ordered MgGe₀.₅Si₀.₅N₂ (I4̄, No. 82), neutral magnesium monovacancy (V_Mg) (site 2 of 2), supercell size: 40 atoms by PBE -> M_tot per cell 2 Bohr magnetons, max. atomic spin moment m_s 0.346 Bohr magnetons
RhPt (P4/mmm, No. 123), (110) slab, 9.6 Å slab by PBEsol -> DOS within ~0.2 eV of E_F 1.858 states/eV per atom
TaC (P6₃mc, No. 186), neutral carbon monovacancy (V_C) (site 1 of 2), Ta-rich limit, 32-atom supercell by r2SCAN (remark: doubtful: it includes the strain energy of another functional's geometry) -> formation energy 1.54 eV
ordered Cs₂Na₀.₅Li₀.₅CoF₆ (R3m, No. 160) by PBEsol -> magnetic moment 0.40 μB/atom
S phase (MgCuAl₂), (010) slab, 4.6 Å slab by r2SCAN -> work function 3.81 eV
hexagonal LiO, (112̄0) slab, 6.3 Å slab by PET-OMAD-S (machine-learned potential) -> surface energy γ 0.95 J/m^2
Na₅Li (P3̄m1, No. 164) by PBEsol -> DOS within ~0.4 eV of E_F 0.472 states/eV per atom, polarization-averaged intraband plasma energy 5.798 eV, bare in-plane plasma frequency ω_p,ab 5.875 eV, ω_p ∥ c 5.643 eV, directionally averaged resistivity–mean free path product 14.05 10⁻¹⁶ Ω m², basal-plane ρλ 13.74 10⁻¹⁶ Ω m²
Sc2BiO4Br (P4/mmm) by r2SCAN -> m_e* 0.85 mₑ
β-Sn₃N₄ (P6₃/m, No. 176), substitutional gallium on the tin site (Ga_Sn), substituted fraction x = 1/12 by SCAN -> computed energy of the lowest unoccupied state relative to the highest occupied state 0.000 eV
WGeSi (Cmcm, No. 63) by PET-OMat-S (machine-learned potential) (remark: without LO-TO splitting) -> highest Γ-point phonon frequency 360 cm-1
rock-salt PbTe (Fm-3m), (110) surface, 4.6 Å film by HSE06 -> electron affinity χ 3.38 eV [experiment: PbTe (Fm-3m): electron affinity 4.6 eV]
ordered Si₀.₅Sn₀.₅ (Imm2, No. 44), neutral silicon-on-tin antisite (Si_Sn) (site 2 of 3), Si-rich limit, 30-atom supercell by r2SCAN+SOC (remark: doubtful: it includes the strain energy of another functional's geometry) -> formation energy 0.31 eV
PtCoO2 (R-3m), Ga substituting for Co, 1 in 7 by PBE -> DOS within ~0.4 eV of E_F 0.259 states/eV per atom
HgIn₂ (I4/mmm, No. 139), (100) slab, 5.1 Å slab by PBE -> work function 3.64 eV
hP12-WB₂ (P6₃/mmc, No. 194), substitutional nitrogen on the boron site (N_B) (site 3 of 3), 12.5% N doping by PBEsol -> DOS within ~0.4 eV of E_F 0.311 states/eV per atom
CoSi₂, slab model of the (111) surface, ≈12-Å-thick layer by PBE -> DOS within ~0.2 eV of E_F 0.519 states/eV per atom